## MgIn2Po4 [I-42m]
EV93 results
hole mass (harmonic mean over directions): 0.125 m_e